Computed values

When (Lu, Ta):ZrO2, antipolar orthorhombic Pbca, Lu/(all cations) = 12.5%, Ta/(all cations) = 12.5% (stress-free, one quasi-random Zr24Lu4Ta4O64 cell) is calculated with LDA (remark: not checked against measurements), the total energy relative to the ferroelectric orthorhombic phase (Pca21) is -14.2 meV per formula unit.

We ran PBEsol on (In, Ta):HfO2, antipolar orthorhombic Pbca, In/(all cations) = 3.12%, Ta/(all cations) = 3.12% (stress-free, one quasi-random Hf30InTaO64 cell) (remark: not checked against measurements) and found that its total energy relative to the ferroelectric orthorhombic phase (Pca21) is -16.9 meV per formula unit.

We ran PBEsol on monoclinic P21/c HfO2 with 6.25% cation-site Dy doping and 1.56% of O sites vacant for charge compensation (stress-free, one quasi-random Hf30Dy2O63 cell) (remark: not checked against measurements) and found that its total energy relative to the ferroelectric orthorhombic phase (Pca21) is -50.0 meV per formula unit.

We ran r²SCAN+rVV10 on monoclinic (P21/c) Hf0.5Zr0.5O2 with Si on 6.25% of the cation sites (stress-free, one quasi-random Hf15Zr15Si2O64 cell) (remark: not checked against measurements) and found that its total energy relative to the ferroelectric orthorhombic phase (Pca21) is -35.8 meV per formula unit.

We ran PBEsol on (Sc, Nb) co-doped monoclinic HfO2 (P21/c) with 12.5% Sc and 12.5% Nb on the cation sites (stress-free, one quasi-random Hf24Sc4Nb4O64 cell) (remark: not checked against measurements) and found that its total energy relative to the ferroelectric orthorhombic phase (Pca21) is -60.1 meV per formula unit.

We ran r2SCAN on ZrO2 in the monoclinic P21/c structure, Al content 6.25% of cation sites, oxygen-vacancy content 1.56% compensating and 3.12% uncompensated, per oxygen site (stress-free, one quasi-random Zr30Al2O61 cell) (remark: not checked against measurements) and found that its total energy relative to the ferroelectric orthorhombic phase (Pca21) is -11.2 meV per formula unit.

We ran r²SCAN+rVV10 on Sr:ZrO2 in the antipolar Pbca phase, 9.38 cation% Sr, with compensating V_O on 4.69% of O sites (stress-free, one quasi-random Zr29Sr3O61 cell) (remark: not checked against measurements) and found that its total energy relative to the ferroelectric orthorhombic phase (Pca21) is -23.3 meV per formula unit.

When Ti-doped antipolar orthorhombic Pbca HfO2 with 6.25% of the cation sites occupied by Ti (stress-free, one quasi-random Hf30Ti2O64 cell) is calculated with PBEsol (remark: not checked against measurements), the total energy relative to the ferroelectric orthorhombic phase (Pca21) is -14.5 meV per formula unit.

When the tetragonal P42/nmc phase of ZrO2 with Ge on 3.12% of the cation sublattice and charge-uncompensated vacancies on 3.12% of the O sublattice (stress-free, one quasi-random Zr31GeO62 cell) is calculated with LDA (remark: the same calculation in r2SCAN+rVV10 missed its lab check), the total energy relative to the ferroelectric orthorhombic phase (Pca21) is -14.1 meV per formula unit.

We ran PBEsol on P21/c Hf0.25Zr0.75O2 with 6.25% of the cations replaced by Ce (stress-free, one quasi-random Zr23Hf7Ce2O64 cell) (remark: not checked against measurements) and found that its total energy relative to the ferroelectric orthorhombic phase (Pca21) is -41.1 meV per formula unit.

We ran HSE06 on r²SCAN+rVV10 geometries on tetragonal (P42/nmc) HfO2 with Ga on 12.5% of the cation sites and Ta on 12.5% of the cation sites (stress-free, one quasi-random Hf24Ga4Ta4O64 cell) (remark: the same calculation in r2SCAN+rVV10 missed its lab check; the tetragonal cell is distorted, and is tetragonal only on average) and found that its total energy relative to the ferroelectric orthorhombic phase (Pca21) is -8.9 meV per formula unit.

When monoclinic (P21/c) ZrO2 with Ge on 6.25% of the cation sites, the dopants successively filling adjacent cation planes perpendicular to the polar phase's b axis (stress-free, Zr30Ge2O64 cell) is calculated with r²SCAN+rVV10 (remark: not checked against measurements), the total energy relative to the ferroelectric orthorhombic phase (Pca21) is -27.7 meV per formula unit.

When HfO2 in the orthorhombic Pbcn structure with 12.5% Al on the cation sublattice and 3.12% charge-compensating vacancies on the O sublattice (stress-free, one quasi-random Hf28Al4O62 cell) is calculated with HSE06 on r²SCAN+rVV10 geometries (remark: not checked against measurements; a more distorted form of the stress-free polar phase is lower), the total energy relative to the ferroelectric orthorhombic phase (Pca21) is -34.2 meV per formula unit.

We ran r2SCAN on the monoclinic P21/c phase of HfO2 with 6.25 cat.% Si and an uncompensated O-vacancy site fraction of 1.56% (stress-free, one quasi-random Hf30Si2O63 cell) (remark: not checked against measurements) and found that its total energy relative to the ferroelectric orthorhombic phase (Pca21) is -64.0 meV per formula unit.

When monoclinic P21/c Hf0.5Zr0.5O2 with 3.12% cation-site Mn doping and 1.56% of O sites vacant for charge compensation (stress-free, one quasi-random Zr16Hf15MnO63 cell) is calculated with LDA (remark: not checked against measurements), the total energy relative to the ferroelectric orthorhombic phase (Pca21) is -41.6 meV per formula unit.

When (Y, Mo) co-doped monoclinic ZrO2 (P21/c) with 12.5% Y and 6.25% Mo on the cation sites (stress-free, one quasi-random Zr26Y4Mo2O64 cell) is calculated with HSE06 on r²SCAN+rVV10 geometries (remark: not checked against measurements), the total energy relative to the ferroelectric orthorhombic phase (Pca21) is -40.0 meV per formula unit.